1. RuO on CO-precovered Ru(0001) (3.9 CO/nm²), slab area 1.02 × 10⁻¹⁴ cm² per cell: optB88-vdW//rev-vdW-DF2 (remark: the same calculation in rev-vdW-DF2 missed its lab check on clean surfaces) formation energy with Ru(s), H₂O(g) and H₂(g) as reference states 1.13 eV, E_ads − E_ads(clean surface), positive if weaker 0.05 eV
2. NH2 adsorbed on Mo(110) precovered with 8.9 Cl per nm², 1.12 nm² cell: r²SCAN+rVV10//rev-vdW-DF2 (remark: the same calculation in rev-vdW-DF2 missed its lab check on clean surfaces) formation energy referenced to gas-phase NH₃ and H₂ -0.05 eV, E_ads − E_ads(clean surface), positive if weaker 1.25 eV
3. interstitial chlorine in amorphous InGaZnO₄, at a site where it rests at charge -1 as a chloride ion, with Cl bonded to In at 2.58 Å, Fermi level at the conduction band minimum, against ½Cl2: HSE06 (relaxed in HSE06) (remark: a learned potential made the glass; not checked against measurements; one site in one model) formation energy of the defect in the -1 charge state -1.30 eV